Calculated properties

[r2SCAN+rVV10] KB₅O₇(OH)₂·H₂O (space group #14): valence band DOS mass = 11 mₑ, effective valence band density of states (300 K) = 8.8e+20 cm^-3, energy separation ΔE to the next valence band = 0.00 eV
[r2SCAN] CoIr (space group C2/m): bare plasma frequency ω_pl = 5.34 eV, RMS Fermi velocity = 3.92 ×10⁵ m/s, resistivity–mean free path product (ρλ) = 7.42 ×10⁻¹⁶ Ω m², minimum unscreened plasma frequency = 4.48 eV, plasma frequency along the direction where it is highest = 5.74 eV, ρ × λ (best axis) = 5.96 ×10⁻¹⁶ Ω m²